According to PBE, HfMo2N3 (C2/m) (C2/m atomic arrangement with 50% mixed pairs) has a density of states within about 0.4 eV of the Fermi energy of 0.294 states/eV per atom.
According to BLYP, Tl2VCS (P-6m2) has a formation energy from the elements of 0.17 eV atom⁻¹.